Calculated properties

r2SCAN meta-GGA run on La2O2Te (Amm2, no. 38) finished: density = 6.04 g/cm3, cohesive energy = 6.41 eV/atom
r2SCAN+rVV10 run on Co3ZrMgCaNaSi3 (P4/nmm, no. 129) finished: density = 4.02 g/cm3, decomposition energy (negative if stable) = 24 meV atom⁻¹, cohesive energy = 4.57 eV/atom, DOS at E_F = 0.43 per eV per atom
r2SCAN+rVV10 run on AsSBr (P21/c), (10-6) surface finished: surface energy σ = 0.21 J m⁻²
r2SCAN meta-GGA run on CdNa3OF3 (P4/mmm, no. 123) finished: density = 4.26 g/cm3, decomposition energy (negative if stable) = 39 meV atom⁻¹, cohesive energy = 3.71 eV/atom
r2SCAN+rVV10 run on Ta2Ba4K3Cs3O12 (F222, no. 22) finished: net magnetic moment μ = 0.00 Bohr magnetons per atom
r2SCAN+rVV10 run on Cs2Ir3Sb3 (P63/mcm) finished: volume = 34.3 Å3/atom
r2SCAN meta-GGA run on Ru2SrSb2(001) surface (I4/mmm, no. 139) finished: work function φ = 2.05 eV
r2SCAN meta-GGA run on RuMo5V6(100) surface (Immm, no. 71) finished: work function φ = 4.63 eV
r2SCAN meta-GGA run on Cu4Ba3Si2 (P-62m, no. 189) finished: calculated electronic band gap = 0.00 eV
DFT (PBEsol) run on CoZrSi (Pnma, no. 62) finished: net magnetic moment μ = 0.00 Bohr magnetons per atom
r2SCAN, harmonic run on AlSc4Y7N12 (Pm, no. 6) finished: softest optical mode frequency at the Γ point (r2SCAN, negative for an unstable mode) = 112 cm⁻¹, r2SCAN maximum zone-center phonon frequency without the nonanalytic correction = 619 cm⁻¹, r2SCAN minimum phonon frequency ω_min over cell-doubling modes (< 0 if imaginary) = 67 cm⁻¹, frequency of the most unstable phonon mode from r2SCAN (negative, or 0 if all modes are stable) = 0 cm⁻¹, highest frequency in the r²SCAN phonon dispersion = 635 cm⁻¹, average phonon frequency (r2SCAN) = 329 cm⁻¹
r2SCAN meta-GGA run on SnW3V2 (I4/mmm, no. 139) finished: calculated electronic band gap = 0.00 eV
r2SCAN+U run on FeTlO3 (Pnma, no. 62) finished: bulk elastic modulus = 182 GPa
DFT-LDA run on Au12Pt46V5 (C2/m, no. 12) finished: E_f = -0.17 eV/atom
r2SCAN meta-GGA run on W3Al (Pm-3n), (210) surface finished: surface energy σ = 3.22 J m⁻²
r2SCAN meta-GGA run on MgPd2Sn (I4/mmm) finished: elastic shear modulus = 40 GPa, tensile modulus = 109 GPa
r2SCAN+U run on CoSbO4 (P-421m, no. 113) finished: net magnetic moment μ = 0.00 Bohr magnetons per atom
HSE06 hybrid DFT run on Al6Mg4OS12 (I-43m, no. 217) finished: calculated min. direct gap = 2.78 eV
r2SCAN meta-GGA run on Mo15N16 (Cm, no. 8) finished: elastic shear modulus = 191 GPa, tensile modulus = 478 GPa
DFT-LDA run on Hf5Y4N10(211) surface (P2/m, no. 10) finished: surface energy σ = 1.42 J m⁻²
r2SCAN meta-GGA run on palmierite-type V2Ba3O8 finished: elastic shear modulus = 35 GPa, tensile modulus = 92 GPa
vdW-DF-cx run on ErCl2 (P63/mmc, no. 194) (remark: 4f moments left out) finished: total magnetic moment per area of an isolated single layer = 8.8 μB per nm²
r2SCAN meta-GGA run on Pt5NiVTa (P4/mmm, no. 123) finished: bulk elastic modulus = 248 GPa
r2SCAN+rVV10 run on Cu2SiTeSe2(11-2) surface (Cc, no. 9) finished: surface energy σ = 0.57 J m⁻²
RPBE run on GaV4S8 (F-43m), (100) surface (remark: on (100), nearest to V) finished: dissociative adsorption barrier of gas-phase CO2 (RPBE) = 2.24 eV, RPBE transition-state energy for CO2 dissociation = 2.24 eV, dissociative chemisorption energy of CO2 with fragments on neighbouring sites at the RPBE level = 0.74 eV
r2SCAN meta-GGA run on Na2ZnGeO4 (Pna21) finished: density = 3.91 g/cm3, decomposition energy (negative if stable) = 7 meV atom⁻¹, cohesive energy = 4.24 eV/atom
r2SCAN meta-GGA run on Cu2NiCa2 (Immm, no. 71) finished: volume = 19.1 Å3/atom
r2SCAN meta-GGA run on Al3Ru2Ni (Cmmm, no. 65) finished: bulk elastic modulus = 205 GPa
r2SCAN+U run on Ga3Ni8LiO16 (Pm, no. 6) finished: largest site-resolved magnetic moment = 1.79 Bohr magnetons, magnetization = 0.26 T, magnitude of the spin polarisation of the Fermi-level density of states = 100 %, energy gain of the FM state over the most stable alternative spin configuration = -34 meV per magnetic atom
r2SCAN meta-GGA run on Sn4Zr9C6 (R-3m, no. 166) finished: elastic shear modulus = 98 GPa, tensile modulus = 241 GPa
r2SCAN meta-GGA run on Hf2N2Te (P42/nmc, no. 137) finished: density = 8.88 g/cm3, cohesive energy = 6.57 eV/atom
r2SCAN meta-GGA run on Ga3Sc2Dy3O12 (P1, no. 1) finished: E_f = -3.20 eV/atom